Calculated properties

| Compound | Space group | Functional | Remark | C44 [GPa] | ν_VRH | Longitudinal sound velocity v_l (polycrystalline) [km s⁻¹] | Shear sound speed (polycrystalline) [km s⁻¹] | Elastic-constant Debye temperature T_D [K] |
|---|---|---|---|---|---|---|---|---|
| TlIn2P3 | I-4m2 | LDA | doubtful | 39.08 | 0.309 | 4.270 | 2.244 | 253.9 |